DFT results

| Compound | Symmetry | Case | Method | Remark | Result |
|---|---|---|---|---|---|
| gamma-CuTi-type TiAg | - | - | DFT-PBE | - | D(E) averaged from about 0.2 eV below to about 0.2 eV above EF 0.494 states/eV per atom |
| B2 MgGd | - | - | DFT-PBE | doubtful | D(E) averaged from about 0.2 eV below to about 0.2 eV above EF 1.119 states/eV per atom; spin polarisation in the vicinity of the Fermi level -11.23 % |
| Fe2PtPd | Cmmm | at 6 GPa | DFT (LDA) | - | D(E) averaged from about 0.2 eV below to about 0.2 eV above EF 0.655 states/eV per atom; mean carrier speed at the Fermi energy 4.304 10⁵ m/s; spin polarisation in the vicinity of the Fermi level -39.86 %; largest single-site spin moment (m_max) 2.811 Bohr magnetons |
| PbSi4Ge5 | R3m | - | LAK | - | D(E) averaged from about 0.2 eV below to about 0.2 eV above EF 0.099 states/eV per atom |
| ordered Ta0.75Nb0.25S2 | - | free-standing 2D crystal | DFT-r2SCAN | - | D(E) averaged from about 0.2 eV below to about 0.2 eV above EF 0.587 states/eV per atom |
| trigonal SnGe6Pb | P3m1 | (0001) in-plane biaxial strain of +2.25%, no out-of-plane cell relaxation | vdW-DF-cx | - | D(E) averaged from about 0.2 eV below to about 0.2 eV above EF 0.086 states/eV per atom |
| TaNbC2 | R-3m | +2.4% biaxial strain in the (0001) plane | PBEsol+SOC | - | D(E) averaged from about 0.2 eV below to about 0.2 eV above EF 0.365 states/eV per atom; mean carrier speed at the Fermi energy 6.957 10⁵ m/s |
| VGe2As | - | free-standing 2D crystal, strained +0.5% along both in-plane axes | DFT-PBEsol | - | D(E) averaged from about 0.2 eV below to about 0.2 eV above EF 0.414 states/eV per atom; strain energy Es 0.199 meV atom⁻¹; mean in-plane 2D stress (positive = tensile) 0.295 N/m |